First-principles data

low-density amorphous structure of InGaZnO4 at 5.53 grams per cubic centimetre, Ga atom (bonded to 4 O at 1.83 to 1.93 Å), no defects, quench #3 | r²SCAN (remark: such values missed their lab check; a learned potential made the glass; the sign means little, as η is near 1) | ⁷¹Ga QCC (C_Q) -15.7 MHz | asymmetry parameter of the nuclear quadrupole interaction 0.98